DFT-r2SCAN predicts that a carbon atom occupying a silicon lattice site paired with a vacant oxygen site (CSi–VO) in α-quartz SiO₂ (net spin 0 μB at charge 0 and 1 μB at charge -1, in a metastable form at charge 0) (remark: it has rearranged away from the named sites; this method missed its lab check) has a transition level above valence band (0/-1) of 4.28 eV and a transition level below conduction band (0/-1) of 2.33 eV. DFT-HSE06 predicts that a scandium atom occupying a hafnium lattice site paired with a tungsten atom occupying a hafnium lattice site (ScHf–WHf) in monoclinic HfO₂ (P2₁/c, No. 14) (charge -1, spin 1, about C1 symmetry, nucleus: Hf with 7 O at 2.04 to 2.25 Å, 3.42 Å from the atom with the most spin) (remark: hardly checked against measurements for such a metal; the isotropic part lacks core polarization) has an isotropic ¹⁷⁷Hf hyperfine coupling a of 8.17 MHz and an axial ¹⁷⁷Hf hyperfine coupling b (A∥ = a + 2b) of 0.26 MHz. r2SCAN on r2SCAN+rVV10 geometries gives a free-standing (101) film of 6 cation layers cut from tetragonal (P42/nmc) Hf0.5Zr0.5O2 (indexed on a 3.6 × 3.6 × 5.2 Å cell, Hf and Zr in alternate planes, bare, doped with 2 Lu for Hf and 1 O vacancy per 45 Å² cell, dopants in the outermost cation layer) (remark: not checked against measurements; the doped film is only metastable) a solution energy (taking up bixbyite Lu2O3 and giving off monoclinic HfO2) of -0.525 eV per Lu and a change on doping in the vacuum-level step (face near the dopants minus far face) of -0.30 eV. DD-r2SCAN predicts that a technetium atom occupying a silicon lattice site (TcSi) in beta-Si₃N₄ (net spin 1 μB at charge 0 and 0 μB at charge -1) has a mass-weighted displacement ΔQ between the charge states (0/-1) of 1.39 amu^½ Å and a largest displacement of an atom between the charge states (0/-1) of 0.11 Å. DFT-HSE06 predicts that a substitutional fluorine impurity (F_O) in low-density (5.24 g cm⁻³) amorphous InGaZnO₄ (mean over sites) (remark: a learned potential made the glass; not checked against measurements) has a Fermi level, counted upwards from the conduction band minimum, at which the ion takes two electrons and parts into a neutral O vacancy and a distant ion (charge +1) of 0.43 eV. DFT-r2SCAN predicts that a Zn atom (bonded to 4 O; 3.74 Å from the defect) at an O vacancy (charge 0; the missing O was bonded to 3 In; nearest metals In at 1.6 Å, In at 1.9 Å, In at 2.1 Å, In at 3.6 Å and In at 3.6 Å) in amorphous In-Zn oxide (In:Zn = 5:1) (remark: not checked against measurements; a learned potential made the glass; with the core hole its sign may differ) has an initial-state Zn 1s binding-energy shift (relative to its element's mean in the defect-free film) of -0.21 eV and an initial-state Zn 1s binding-energy shift (relative to the same atom without the defect) of 0.08 eV. harmonic transition-state theory on r2SCAN+rVV10//rev-vdW-DF2 gives the reaction cyclo[CCH2CHCHCCH2CHCH]* → cyclo[CCH2CHCHCCHCHCH]* + H* on Rh(100) (remark: the same calculation in rev-vdW-DF2 missed its lab check on barriers) a log10 of the forward rate constant in s⁻¹ (200 °C) of 8.9, a log10 of the forward rate constant in s⁻¹ (300 °C) of 9.6, a log10 of the forward rate constant in s⁻¹ (400 °C) of 10.1 and a log10 of the backward rate constant in s⁻¹ (300 °C, per site at unit coverages) of 6.6.